Au6 Cr1 In1 [P4/mmm, No. 123] was studied in DFT-LDA (remark: not the ground state), where its average DOS within approximately ±0.4 eV of the Fermi level equals 0.457 states/eV per atom, its spin polarization ratio near the Fermi energy equals 7.65 % and its largest local magnetic moment (spin contribution) equals 3.595 μ_B.
A neutral gallium-site vacancy in Cu3 Ga1 Hf2 [Fmmm, No. 69] (36-atom simulation cell) was studied in N12, where its average DOS within approximately ±0.4 eV of the Fermi level equals 0.735 states/eV per atom.
Within r²SCAN+rVV10, a neutral molybdenum-on-sulfur antisite defect (site 4 of 8) in Mo1 Nb2 S8 Zr1 [P3m1, No. 156] (36-atom simulation cell) (remark: doubtful: a label or description may not fit the structure that was computed) is found to have an average DOS within approximately ±0.4 eV of the Fermi level of 0.339 states/eV per atom, a spin polarization ratio near the Fermi energy of 21.17 %, a net μ_spin per cell of 1.611 μ_B and a largest local magnetic moment (spin contribution) of 1.861 μ_B.
Within DFT-LDA, Al10 Au2 Mn1 [P1, No. 1] (closely spaced dopants) is found to have an average DOS within approximately ±0.4 eV of the Fermi level of 0.494 states/eV per atom, a spin polarization ratio near the Fermi energy of -9.71 %, a net μ_spin per cell of 0.817 μ_B and a largest local magnetic moment (spin contribution) of 0.794 μ_B.
A neutral palladium-site vacancy in Pd4 Ti4 Zn1 [I4/mmm, No. 139] (27-atom simulation cell) was studied in DFT (r2SCAN), where its average DOS within approximately ±0.4 eV of the Fermi level equals 0.883 states/eV per atom.
TiMo2NbSe8 [Pmm2] was studied in DFT (r2SCAN), where its average DOS within approximately ±0.4 eV of the Fermi level equals 0.545 states/eV per atom.
Indium incorporated on the tin sublattice (next to 1 Bi and 5 Sb) in Bi1 Sb4 Sn5 [Fmmm, No. 69] (site fraction 1/15) was studied in DFT (PBEsol), where its average DOS within approximately ±0.4 eV of the Fermi level equals 0.505 states/eV per atom.
Ag substituting for Ru in MgRu2Ge2 [I4/mmm] (1 in 10) was studied in DFT (r2SCAN), where its average DOS within approximately ±0.4 eV of the Fermi level equals 0.378 states/eV per atom.
Aluminum incorporated on the molybdenum sublattice in C4 Mo1 Nb1 Si2 [P3m1, No. 156] (site fraction 1/4) was studied in DFT (PBEsol), where its average DOS within approximately ±0.4 eV of the Fermi level equals 0.424 states/eV per atom.
Bismuth incorporated on the rhenium sublattice in a sheet of Re1 S4 Zr1 (site fraction 1/6) was studied in DFT (r2SCAN), where its average DOS within approximately ±0.4 eV of the Fermi level equals 0.331 states/eV per atom.
Within DFT (PBEsol), Ga1 In8 Sn6 [R-3, No. 148] is found to have an average DOS within approximately ±0.4 eV of the Fermi level of 0.463 states/eV per atom, a C11 of 36.40 GPa, a C12 of 32.00 GPa, a C13 of 47.42 GPa, a C33 of 57.78 GPa and a C44 of 1.44 GPa.
Within MS1, a neutral phosphorus-on-palladium antisite defect (site 2 of 2) in Ca1 P2 Pd2 [P2/m, No. 10] (30-atom simulation cell) is found to have an average DOS within approximately ±0.4 eV of the Fermi level of 0.333 states/eV per atom.
A neutral silicon-site vacancy in Cu2 Ge1 Sb2 Si1 Zr2 [P-4m2, No. 115] (32-atom simulation cell) was studied in DFT (PBEsol), where its average DOS within approximately ±0.4 eV of the Fermi level equals 0.258 states/eV per atom.
iridium disulfide [Pa-3, No. 205] was studied in optB88-vdW, where its average DOS within approximately ±0.4 eV of the Fermi level equals 0.689 states/eV per atom.
Within MGGAC, Co4 Ir1 Nb1 [F-43m, No. 216] is found to have an average DOS within approximately ±0.4 eV of the Fermi level of 0.913 states/eV per atom, a spin polarization ratio near the Fermi energy of -59.51 % and a largest local magnetic moment (spin contribution) of 1.970 μ_B.
Within DFT (PBEsol), a neutral oxygen interstitial defect in Mg1 Sn9 Y2 [P4/mmm, No. 123] (24-atom simulation cell) is found to have an average DOS within approximately ±0.4 eV of the Fermi level of 0.467 states/eV per atom.